Computed values

Within DFT (r2SCAN), Li5InO4 in C2/m is found to have a mean Li–neighbor distance (4 nearest neighbors) of 1.982 angstrom.